Simulation summary

Crystal, Symmetry, Case, Theory, Remark, Result
Os2Al3, #139, "substrate-free layer, 0.66 nm thick, parallel to the (110) plane, 3-layer slab", DFT-r2SCAN, -, Fermi-level DOS per atom 0.744 states/(eV atom)
monoclinic ZrO2, P21/c, "Cr on Zr's site, charge -1, spin 3/2, about C1 symmetry, nucleus: O with 1 Cr at 2.09 Å and 3 Zr at 2.15 to 2.26 Å, 2.09 Å from the atom with the most spin", DFT-HSE06, -, p-orbital spin population in the atom's PAW sphere -0.007 electrons
non-crystalline InGaZnO4 formed by cooling at 3 kelvin per picosecond, -, "Ga atom (bonded to 4 O; 3.21 Å from the defect) at an O vacancy holding one H (charge +1; as H on metal; the missing O was bonded to 2 In and 2 Zn; nearest metals Zn at 1.9 Å, In at 2.0 Å, Zn at 2.3 Å, In at 2.4 Å and Ga at 3.4 Å)", DFT-r2SCAN, "not checked against measurements; a learned potential made the glass; without the cell's charged background, about 0.2 eV higher per unit of positive charge; with the core hole its sign may differ", "ΔEB(Ga 1s, initial state) with respect to the pristine-film Ga average -0.07 eV; defect-induced initial-state shift in the Ga 1s binding energy of the same atom 0.02 eV"
Mo(110) (clean surface), -, "surface Mo atom (bonded to 10 Mo, and to C of the adsorbate; level with the adsorbate-free surface's top heavy atom; one of 2 alike) beside intact adsorbed RuCp2, surface concentration Γ = 0.89 nm⁻²", r²SCAN on r²SCAN+rVV10 geometries, "partly dissociated, with a bond stretched by over 18%", "ground-state Bader charge of Mo 0.07 e; Q_Bader of Mo (final state, incl. core-hole charge) -0.37 e; initial-state Mo 3d5/2 CLS range over like atoms (max − min) 0.08 eV"
gas-phase dissociative ionization e⁻ + Ge(OH)(iPr-amd) → Ge(OH) + iPr-amd⁺ (rearranged) + 2 e⁻, -, "iPr-amd: N,N'-diisopropylacetamidinato", PBE0-D3(BJ)//ωB97X-D3(BJ), not checked against measurements, thermochemical threshold at 0 K 9.26 eV
zinc-blende GaAs, F-43m, "C on As's site next to a vacancy of As, net spin 0 μB at charge 0 and 1 μB at charge -1, in a metastable form at charge 0", DD-r²SCAN, one charge is never the lowest (negative U), ε(-/0) − Ev 1.07 eV; Ec − ε(-/0) 0.28 eV
gas-phase ion-pair formation e⁻ + Fe(CO)4(PMe3) → Fe(CO)4⁻ + PMe3⁺ + e⁻, -, -, PBE0-D3(BJ)//ωB97X-D3(BJ), not checked against measurements; the double hybrid and the other functionals disagree, thermochemical threshold at 0 K 7.48 eV
α-Al2O3, -, "Ta in an interstitial position (Ta_i), N↑ − N↓ equivalent to 2 μB at q = +1 and 1 μB at q = 0", DFT-HSE06, -, ε(0/+) − Ev 6.98 eV; Ec − ε(0/+) 1.13 eV